Calculated properties

When N2S3O2 (C2/c) is calculated with r2SCAN+rVV10, the minimum S–O interatomic distance is 1.47 Å and the minimum N–S interatomic distance is 1.54 Å.
When Mg₆Rh (Cmcm, orthorhombic) is calculated with r2SCAN, the minimum Mg–Rh interatomic distance is 2.69 Å.